Calculated properties

Task: estimate the SevenNet-l3i5 (machine-learned potential) result for Al₃PAsSb (Cm).
Answer: polycrystalline shear modulus in the Voigt-Reuss-Hill approximation 28.96 GPa and Young's modulus (Voigt–Reuss–Hill average) 75.12 GPa

Task: estimate the PET-OMat-S (machine-learned potential) result for CaPCl (I4mm).
Answer: volume 29.8 A^3/atom

Q: What does r2SCAN give for ScAlN₂ (R3m)?
A: The volume is 12.5 A^3/atom.

Q: What does PBE give for HfMoTiN₃ (P3m1)?
A: The volume is 10.6 A^3/atom.